Simulation summary

polar orthorhombic (Pca21) HfO2 with Y on 6.25% of the cation sites and compensating vacancies on 1.56% of the O sites, (111) film at 0% biaxial strain, one quasi-random Hf30Y2O63 cell / r2SCAN+rVV10 (remark: not checked against measurements) / a-axis lattice constant: 5.240 angstrom / lattice parameter b: 5.036 angstrom / lattice parameter c: 5.079 angstrom
slab model of the orthorhombic Pca21 HfO2 (100) surface (free-standing, 6 cation layers), polar axis c, 2×1 cell, bare / PBEsol on r2SCAN+rVV10 geometries (remark: not checked against measurements) / γ_surf (mean of both faces): 1.6 J/m^2 / ΔE_tot w.r.t. the bulk P21/c phase: 489.2 meV per cation / parent-crystal ΔE vs. bulk monoclinic (P21/c): 60.0 meV per cation / abs. face-to-face vacuum-level offset: 0.00 eV
the gas-phase dissociation YCl3(NHMe2)⁺ (in loosely held pieces) → YCl3⁺ + HNMe2 / ωB97M-V//ωB97X-D3(BJ) (remark: not checked against measurements) / energy change on dissociation at 0 K: 2.98 eV
gaseous ZnMe2(PMe3), name: dimethyl(trimethylphosphine)zinc / ωB97M-V without VV10//ωB97X-D3(BJ) (remark: not checked against measurements) / isotropic static electronic polarizability: 17.9 Å^3
Si(001)-(2×1)-H surface, reaction H* + H* → H2(g) (recombinative desorption) with one atom from each of two neighbouring top atoms that aren't dimerised (GeH-H and GeH-H), 2.36 nm² cell / rev-vdW-DF2//r2SCAN+rVV10 (remark: r2SCAN+rVV10 missed its lab check on barriers; a lower path may exist) / forward reaction barrier, Ea,fwd: 2.00 eV / activation energy of the reverse reaction starting from the adsorbed products: 2.17 eV
amorphous indium-gallium oxide (3:1 In:Ga), O atom (bonded to 3 In and 1 Ga; 3.50 Å from the defect) at an O vacancy (charge +2; the missing O was bonded to 3 In; nearest metals In at 2.3 Å, In at 2.4 Å, In at 2.5 Å, In at 2.8 Å and Ga at 3.7 Å) / r²SCAN (remark: not checked against measurements; a learned potential made the glass; without the cell's charged background, about 0.2 eV higher per unit of positive charge; with the core hole its sign may differ) / initial-state ΔBE(O 1s) vs. the O mean in the defect-free film: 0.40 eV / initial-state contribution to the O 1s binding energy shift, referenced to the same atom with no defect present: 0.15 eV
reaction InF3(thf)(g) + e⁻ → InF2(thf)⁻(g, loosely bound fragments) + F(g), thf: tetrahydrofuran / B2GP-PLYP-D3(BJ)//ωB97X-D3(BJ) (remark: not checked against measurements) / Eth (thermochemical, 0 K): 2.06 eV
Rh(cyclo[C(CH2)CHCHCHCH]) adsorbed at the (111) face of Rh / rev-vdW-DF2 (remark: this method missed its lab check) / formation energy (reference species: Rh(s), CH4(g), H2(g)): 5.69 eV